First-principles data

When C₂GeSi₃ [Pmn2₁] is calculated with PBEsol, the atomic volume is 12.8 Å^3/atom.
When the (100) surface plane of K₃O₄V [I4̄2m] (5.6 Å film) is calculated with HSE06, the EA is 0.73 eV.
When BeAg2SnS4 [I-4] is calculated with HSE06, the average electron effective mass is 0.23 m_e.
When a (112̄0) surface slab of CGe₄ (about 7 Å thick ({110} on the underlying cubic axes)) is calculated with r2SCAN, the electronic density of states near the Fermi level (within about 0.2 eV) is 0.319 states/eV per atom.